Simulation summary

Calculations on Sr3VPO8 (R3m) with PBEsol yield an enthalpy of mixing ΔH_mix from the R-3m end members Sr3V2O8 and Sr3P2O8 of 8.234 meV/atom.